Sr4Ce4O11(O2) [Pm]; DFT-r2SCAN; volume 16 Å³ per atom
tetragonal CeSi2 (cerium disilicide) [I4_1/amd, No. 141]; DFT-r2SCAN; volume 20 Å³ per atom